compound  space group  system  method  remark  result
AgCuGeSe3  Cc, no. 9  -  the study of doping limits (r2SCAN, against HSE06's band edges)  -  n-type doping limit below the conduction-band bottom -0.151 eV; p-type doping limit above the valence-band top -0.47 eV
SnSi7  P-43m  (111) surface  r2SCAN  may be polar  surface energy 1.42 J/m2